pristine (100) surface of TiN, reaction Mo(MeCp)(CO)2(NO) → O* + C8H7MoNO2* (Mo(MeCp)(CO)2(NO) = dicarbonyl(methylcyclopentadienyl)(nitrosyl)molybdenum) at a full inhibitor layer of bis(dimethylamino)dimethylsilane (bound by SiMe2(NMe2)2 → SiC4H12N* + C2H6N*; 1.1 per nm²), less one molecule per cell,, 1.78 nm² supercell by r2SCAN+rVV10 (remark: an unconfirmed saddle; its electronic state is in doubt) → reacting N–O bond distance at the saddle point 1.71 Å, reacting N–Ti bond distance at the saddle point 1.93 Å, reacting O–Ti bond distance at the saddle point 1.77 Å